RPBE-D3//r²SCAN+rVV10 gives MoF6 adsorbed on the fluorinated α-Al2O3(0001) surface with a bridging F density of 15.3 nm⁻² (coverage 0.73 per nm², intact) (remark: not checked against measurements) an adsorption energy (negative if bound) of -0.23 eV.
PBEsol on r²SCAN geometries gives a Li atom occupying a W lattice site (Li(W)) in WC [P-6m2] (remark: not checked against measurements) a solution energy (against bulk Li and bulk W) of 4.43 eV.
r²SCAN+rVV10 predicts that anatase TiO2 with 6 Hf for Ti in 8 formula units (one quasi-random cell, stress-free, space group C2/m) (remark: not checked against measurements) has an effective coordination number of Hf of 5.9, a largest displacement of Hf from its ideal site of 0.06 Å and a largest displacement of O from its ideal site of 0.17 Å.
RPBE gives a Mo atom occupying an Al lattice site (Mo(Al)) in RuAl [Pm-3m] (remark: not checked against measurements) a formation energy relative to that of Mo's most stable site (extreme Ru-rich limit, where a native defect costs no energy) of 0.00 eV, a formation energy relative to that of Mo's most stable site (extreme Al-rich limit, where a native defect costs no energy) of 0.00 eV and a formation energy relative to that of Mo's most stable site (chemical potentials midway between their two extremes) of 0.00 eV.
r²SCAN-D4/SMD//B3LYP-D4 with no outer waters predicts that the aqueous conversion of [VF5(H2O)]²⁻ (octahedral, triplet) to [VF5]²⁻ (trigonal bipyramidal, triplet) (balanced by liquid water) (remark: not checked against measurements) has a standard Gibbs energy change at 25 °C of 13.3 kJ/mol.
ωB97M-V/SMD//B3LYP-D4 predicts that Si-O bond breaking by OH⁻(aq) in a cluster model of hydrogen silsesquioxane (SiH2(OSiH3)-OSiH3) (3 further explicit waters, etchant at 1 mol/L, associative path) (remark: this method missed its lab check; the change with temperature is unreliable) has a Gibbs energy barrier at 80 °C (largest rise from the reactants or any minimum reached first) of 50.8 kJ/mol and a log10 of the Eyring rate per bond in s⁻¹ (80 °C, 1 mol/L of etchant) of 5.4.
PBEsol + Boltzmann transport with a constant mean free path predicts that PtHg4 [Im-3m] (r2SCAN structure) (remark: the same calculation in r2SCAN missed its lab check) has an ordinary weak-field Hall coefficient at 295 K (negative if electron-like) of 15.0 ×10⁻¹⁰ m³/C.
PBE0-D3(BJ) predicts that the gas-phase reaction Hf(OMe)4(AsH3) → Hf(OMe)4 + AsH3 (remark: not checked against measurements) has a bond dissociation enthalpy at 298 K of 11.3 kJ/mol and a reaction entropy at 298 K and 1 bar of 107 J/(mol K).